Calculations on the etch step (*As)2(*AsH)GaBr → the surface without it + GaBr(g) (GaBr leaving; once the site has reacted with 1 HBr) on bare GaAs(110) slab (1.35 nm² cell) with r2SCAN+rVV10 (remark: its k-points omit Γ, so the gap may be too wide) yield a highest occupied level of the slab (before the step, relative to vacuum) of -5.76 eV, a lowest unoccupied level of the slab (before the step, relative to vacuum) of -4.07 eV, a highest occupied level of the slab (after the step, with any gaseous product gone, relative to vacuum) of -5.48 eV and a lowest unoccupied level of the slab (after the step, with any gaseous product gone, relative to vacuum) of -4.13 eV.